formula, case, method, remark, bond dissociation energy (BDE) at 0 K [eV]
removal of one chlorine atom from an isolated TiCl2Br2 molecule to leave TiClBr2, -, ωB97M-V//ωB97X-D3(BJ), "not checked against measurements; unsure, as CCSD(T) disagrees", 3.60
gas-phase dissociation ZnCpCl → ZnCp + Cl, -, PBE0-D3(BJ)//ωB97X-D3(BJ), not checked against measurements, 4.32
gas-phase dissociation ScMe2(OH) → ScMe(OH) + CH3, -, B2GP-PLYP-D3(BJ)//ωB97X-D3(BJ), not checked against measurements, 2.90
gas-phase dissociation ZrMeCl → ZrMe + Cl, -, ωB97M-V//ωB97X-D3(BJ), not checked against measurements; a ground state's spin is unsure, 5.16
gas-phase dissociation V(OiPr)3 → V(OiPr)2 + OiPr, -, r2SCAN-D4//ωB97X-D3(BJ), not checked against measurements, 3.56
gas-phase dissociation AlMe2(OSiMe3) → AlMe(OSiMe3) + CH3, -, B2GP-PLYP-D3(BJ)//ωB97X-D3(BJ), not checked against measurements, 3.45
gas-phase dissociation SnCl2(OtBu) → SnCl2 + OtBu, -, PBE0-D3(BJ)//ωB97X-D3(BJ), not checked against measurements, 1.37
the gas-phase dissociation Nb(NtBu)H2 → NbH2 + NtBu, -, B2GP-PLYP-D3(BJ)//ωB97X-D3(BJ), not checked against measurements, 6.04
the gas-phase dissociation OCH2CF3 → CF3CH2 + O, "parent molecule: 2,2,2-trifluoroethoxyl radical", r2SCAN-D4//ωB97X-D3(BJ), not checked against measurements, 3.90
the gas-phase dissociation Cu(OH)(dmap) → Cu(dmap) + OH, dmap: 1-dimethylamino-2-propoxo, B2GP-PLYP-D3(BJ)//ωB97X-D3(BJ), not checked against measurements, 2.74
removal of one chlorine atom from an isolated CuCl(NH2) molecule to leave Cu(NH2), -, CCSD(T)//ωB97X-D3(BJ), not checked against measurements, 3.40
the gas-phase dissociation WCp(CO)2(NO) → WCp(CO)(NO) + CO, -, r2SCAN-D4//ωB97X-D3(BJ), not checked against measurements; a ground state's spin is unsure, 2.91
gas-phase dissociation Mo(NtBu)2(NMe2) → Mo(NtBu)(NMe2) + NtBu, -, PBE0-D3(BJ)//ωB97X-D3(BJ), not checked against measurements, 4.63
removal of one bromine atom from an isolated SiF2Br molecule to leave SiF2, -, CCSD(T)//ωB97X-D3(BJ), not checked against measurements, 1.85
gas-phase dissociation RuMe4 → RuMe3 + CH3, -, ωB97M-V//ωB97X-D3(BJ), not checked against measurements, 2.56
the gas-phase dissociation AlH2(NH3) → AlH(NH3) + H, -, B2GP-PLYP-D3(BJ)//ωB97X-D3(BJ), not checked against measurements, 2.50
the gas-phase dissociation SeCl(SH) → SeCl + SH, -, r2SCAN-D4//ωB97X-D3(BJ), not checked against measurements, 2.41
the gas-phase dissociation GeCl2I → GeClI + Cl, -, ωB97M-V//ωB97X-D3(BJ), not checked against measurements, 2.07
the gas-phase dissociation InH2(OEt) → InH2 + OEt, -, PBE0-D3(BJ)//ωB97X-D3(BJ), not checked against measurements; a structure keeps a stray imaginary mode, 3.11
the gas-phase dissociation MoCl4(NEt2) → MoCl4 + NEt2, -, B2GP-PLYP-D3(BJ)//ωB97X-D3(BJ), not checked against measurements, 2.19
removal of one oxygen atom from an isolated SO2(OH) molecule to leave SO(OH), -, CCSD(T)//ωB97X-D3(BJ), not checked against measurements, 3.75
the gas-phase dissociation NiMe2 → NiMe + CH3, -, ωB97M-V//ωB97X-D3(BJ), not checked against measurements; a ground state's spin is unsure, 1.81
removal of one oxygen atom from an isolated FeOF2 molecule to leave FeF2, -, PBE0-D3(BJ)//ωB97X-D3(BJ), not checked against measurements; the double hybrid and the other functionals disagree, 2.10
the gas-phase dissociation GaCl2I → GaCl2 + I, -, ωB97M-V//ωB97X-D3(BJ), not checked against measurements, 2.81